First-principles data

[r²SCAN] LaRuSiN (P4/nmm), (001)-oriented surface: surface energy σ = 1.15 J m-2
[r²SCAN] CaAl2As2O7 (R32), (01-12)-oriented surface: surface energy σ = 0.96 J m-2